DFT results

Formula; Space group; System; Theory; Remark; Result
Ge4Se3S; P-1; Sn on Se's site, an ordered alloy, on the 2i site with 3 Ge neighbours at a mean 2.57 Å; r2SCAN+rVV10 with HSE06 band edges; "a charge may not be stable; a lower state may be missing"; "ZPL (h⁺ capture at q = -1) 0.75 eV; Franck–Condon shift for hole capture at charge -1 0.18 eV; avg. phonon energy (h⁺ capture at q = -1) 17 meV; Huang–Rhys factor S (lower bound, hole capture, q = -1) 10.4; classical barrier for nonradiative hole capture in charge state -1 0.45 eV; luminescence band width at 300 K for capture of a hole by the defect with charge -1 0.23 eV"
Ga7AlAs8; F-43m, #216; Bi replacing Al, chemically ordered alloy; r2SCAN with HSE06 band edges; -; "ZPL (h⁺ capture at q = 0) 0.87 eV; Franck–Condon shift for hole capture at charge 0 0.18 eV; avg. phonon energy (h⁺ capture at q = 0) 21 meV; Huang–Rhys factor S (lower bound, hole capture, q = 0) 8.9; classical barrier for nonradiative hole capture in charge state 0 0.65 eV; luminescence band width at 300 K for capture of a hole by the defect with charge 0 0.23 eV"
normal spinel magnesium aluminate; -; Nb replacing Mg; HSE06; -; "ZPL (h⁺ capture at q = +1) 3.81 eV; Franck–Condon shift for hole capture at charge +1 1.25 eV; avg. phonon energy (h⁺ capture at q = +1) 91 meV; Huang–Rhys factor S (lower bound, hole capture, q = +1) 13.8; classical barrier for nonradiative hole capture in charge state +1 1.30 eV; emission peak energy for radiative hole capture in charge state +1 2.56 eV"